{"compound": "SrMg5SeS5", "space_group": "P1, No. 1", "method": "SCAN+rVV10", "electron band mass [m_0]": 0.45}
{"compound": "In2Ga3P2Sb3", "space_group": "Cm, No. 8", "method": "r2SCAN+D3(BJ)-ATM", "electron band mass [m_0]": 0.04}
{"compound": "In2GaP2Sb", "space_group": "Imm2", "method": "mBEEF", "electron band mass [m_0]": 0.06}
{"compound": "MgVI4", "space_group": "P2/m, No. 10", "method": "HISS", "electron band mass [m_0]": 0.47}
{"compound": "SnGeO3", "space_group": "P21/c", "system": "sheet, 1 layer", "method": "r2SCAN+rVV10", "electron band mass [m_0]": 0.67}
{"compound": "SbSe2", "space_group": "C2/m", "system": "sheet, 2 layers", "method": "HSE06+D3", "electron band mass [m_0]": 0.38}
{"compound": "Cs2HfBr5I", "space_group": "I4mm, No. 107", "method": "DFT (LDA)", "remark": "doubtful", "electron band mass [m_0]": 1.39}
{"compound": "TaVP2O10", "space_group": "P4mm, No. 99", "method": "mBJ", "remark": "doubtful", "electron band mass [m_0]": 3.13}
{"compound": "Tl2TeCl2Br4", "space_group": "C2/m, No. 12", "method": "DFT-PBEsol", "electron band mass [m_0]": 0.47}
{"compound": "InSbS", "space_group": "C2/m, No. 12", "method": "rVV10", "electron band mass [m_0]": 0.15}
{"compound": "Mg2Zn3S3O2", "space_group": "P1", "method": "DFT-PBEsol", "electron band mass [m_0]": 0.21}
{"compound": "CuBiSF2", "space_group": "Cmcm, No. 63", "method": "DFT-r2SCAN", "electron band mass [m_0]": 0.42}
{"compound": "InGa3Al4Sb7As", "space_group": "P1, No. 1", "method": "DFT-r2SCAN", "electron band mass [m_0]": 0.09}
{"compound": "LiAgSb2O4", "space_group": "Pm", "method": "vdW-DF2", "electron band mass [m_0]": 1.47}
{"compound": "Cs5F4Cl", "space_group": "C2/m, No. 12", "method": "HISS", "electron band mass [m_0]": 0.43}
{"compound": "Mg2Zn2Se3Te", "space_group": "Cm, No. 8", "method": "r2SCAN+D3(BJ)", "electron band mass [m_0]": 0.18}